Formula  Case  Theory  Remark  Result
clean TiN(100)  dicarbonyl(cyclopentadienyl)(ethyl)ruthenium adsorbed on a full inhibitor layer of acetylacetone (enol) (bound by Hacac → C5H7O2* + ½ H2; 3.4 per nm²), less one molecule per cell,, 1.78 nm² periodic slab model  r²SCAN+rVV10  its electronic state is in doubt  d(O_ads–Ti_surf), shortest 3.47 Å; height of the precursor's Ru relative to the undisturbed layer's topmost non-H atom 2.1 Å; Bader charge of the adsorbate -0.02 e
a-HfO2 (6.7 OH/nm²)  reaction CoCp(CO)2 → Co(C5H5)(CO)* + CO (CoCp(CO)2 = dicarbonyl(cyclopentadienyl)cobalt), cell footprint 1.19 nm², gas pressure set to 10 Pa  transition-state theory on r²SCAN+rVV10  not checked against measurements; one patch of a glass that a learned potential made; other bonds change too  −kB d ln k_des/d(1/T) of the gaseous product at 250 °C 0.19 eV; log10 of the product desorption prefactor in s⁻¹ (250 °C) 14.7; decadic logarithm of the rate constant for release of the gaseous product from the surface in s⁻¹ at 250 °C 12.8
methylated amorphous SiO2 (a model of SiOCH), with 2.8 Si-CH3 and 1.4 OH per nm², carrying the product of O-H* + Mo(C6H6)2 → O-Mo(C6H6)(C6H6·H)*  reaction Mo(C6H6)(C6H6·H)* + H2 → Mo(C6H6·H)(H2)* + C6H6 (with the co-reactant's H-H bond parted), cell footprint 1.45 nm², gas pressure set to 10 Pa  transition-state theory on r²SCAN+rVV10  not checked against measurements; a lower path may exist; one patch of a glass that a learned potential made; the slab may have a lower form  activation energy for reaction out of the adsorbed state from the Arrhenius equation at 250 °C 0.78 eV; log10 A (s⁻¹), reaction from the adsorbed state, 250 °C 11.2; log10 of the first-order rate constant for reaction of the adsorbed species, in s⁻¹, at 250 °C 3.7; log10 of the reaction probability per surface collision at 250 °C -9.2
Cu (111), bare  reaction RuCpEt(CO)2 → Ru(C5H5)Et(CO)* + CO* (RuCpEt(CO)2 = dicarbonyl(cyclopentadienyl)(ethyl)ruthenium) at a full inhibitor layer of aniline (bound by aniline → C6H6N* + ½ H2; 5.4 per nm²), less one molecule per cell,, cell footprint 1.48 nm², gas pressure set to 10 Pa  transition-state theory on optB88-vdW//r²SCAN+rVV10  not checked against measurements; a lower path may exist; a surface atom is drawn up, over an unknown barrier; from a constrained structure, not a true saddle; the final products' energy is unknown; the inhibitors move aside, over an unknown barrier; with estimated vibrations  log10 of the net rate per site in s⁻¹ at 150 °C, ignoring competing reactions -33.4; log10 of the net rate per site in s⁻¹ at 250 °C, ignoring competing reactions -27.4; log10 of the net rate per site in s⁻¹ at 350 °C, ignoring competing reactions -23.2
W (110), bare  tetrakis(dimethylamido)hafnium adsorbed on a full inhibitor layer of benzoic acid (bound by PhCOOH → C7H5O2* + ½ H2; 2.0 per nm²), cell footprint 1.48 nm², gas pressure set to 10 Pa  transition-state theory on optB88-vdW//r²SCAN+rVV10  not checked against measurements; with estimated vibrations  log10 of the equilibrium site occupancy (fraction of sites) by the intact molecule at 250 °C, neglecting reactions -5.9
H-terminated Si0.5Ge0.5(100)-(2×1) (one H per dimer atom)  reaction Ge-H* + Si3H8 → Ge-SiH2(SiH3)* + SiH4, 1.22 nm² periodic slab model  r²SCAN+rVV10  this method missed its lab check on barriers; one random arrangement of the alloy  barrier height measured from the adsorbed state 2.04 eV; ΔETS (vs. separated reactants) 1.59 eV
a-MoO3 surface (4.1 OH nm⁻²) representing the native oxide of molybdenum  H2O adsorbed on a full inhibitor layer of pyridine (bound by pyridine → C5H4N* + H*; 2.0 per nm²), 1.46 nm² periodic slab model  r²SCAN+rVV10  a structure isn't fully relaxed; its electronic state is in doubt; one patch of a glass that a learned potential made  Δμz of the cell on adsorption, with z along the outward normal and positive meaning positive end outward 0.19 e Å; zero-point energy correction to the adsorption energy 0.11 eV; harmonic ΔS of adsorption at 250 °C and 1 bar -139 J/(mol K)
(0001) face of ruthenium with atomic oxygen adsorbed in one of every four hcp hollows (2×2 periodicity)  reaction Hf(MeCp)2Me(OMe) → Hf(MeCp)2(OMe)* + Me* (Hf(MeCp)2Me(OMe) = methoxo(methyl)bis(methylcyclopentadienyl)hafnium), 1.01 nm² periodic slab model  r²SCAN+rVV10  not checked against measurements  reaction energy to the adsorbed products relative to the separated reactants (annealed surface) -2.81 eV
Mo (110), bare  triisobutylaluminium adsorbed on a full inhibitor layer of aniline (bound by aniline → C6H6N* + ½ H2; 2.6 per nm²), 1.54 nm² periodic slab model  rev-vdW-DF2//r²SCAN+rVV10  not checked against measurements  adsorption energy for molecular (undissociated) adsorption, negative if favourable -1.00 eV
hydroxylated monoclinic ZrO2(-111), with 4.5 bridging OH per nm², carrying the product of O-H* + Ru(EtCp)(dmpd) → O-Ru(EtCp)* + Hdmpd  reaction Ru(EtCp)* + H2 → RuH(EtCp)* + H* (with that H on an atom that held the fragment), 1.33 nm² cell  rev-vdW-DF2//r²SCAN+rVV10  not checked against measurements; a barrierless path may exist; the reference surface relaxed to a lower form; the surface rearranged as it relaxed  ΔETS (vs. separated reactants) 0.37 eV; largest on-path barrier, referenced to a local minimum along the path 0.62 eV